DFT results

Calculations on an O vacancy with added S near the interface of amorphous SiO2 on amorphous InGaZnO4 (model 2) (0.4 Å into the amorphous SiO2 from interface 1) with hybrid DFT (HSE06) (remark: one site in one model; includes a wider rearrangement of the stack; not checked against measurements) yield a binding energy of S relative to a free S atom (positive if bound), charge state +2 before and after binding of 3.34 eV, a binding energy of S relative to a free S atom (positive if bound), charge state +1 before and after binding of 3.58 eV, a binding energy of S relative to a free S atom (positive if bound), charge state 0 before and after binding of 4.21 eV, a binding energy of S relative to a free S atom (positive if bound), Fermi level at the VBM of amorphous InGaZnO4 of 4.51 eV, a sulfur binding energy (positive when bound, relative to the free atom) for a midgap Fermi level in amorphous InGaZnO4 of 3.74 eV and a binding energy with respect to atomic S (positive = exothermic binding) at E_F = E_C of amorphous InGaZnO4 of 4.21 eV.
With HISS, we obtain for O vacancy with added S near the amorphous Al2O3/amorphous InGaZnO4 interface (z = 0.4 Å into amorphous Al2O3, with z = 0 at interface 2) (remark: one site in one model; includes a wider rearrangement of the stack; an unsure charge correction; a lower structure may be missing; not checked against measurements) a binding energy of S relative to a free S atom (positive if bound), charge state +2 before and after binding of 2.78 eV and a binding energy with respect to atomic S (positive = exothermic binding) at E_F = E_C of amorphous InGaZnO4 of 3.54 eV.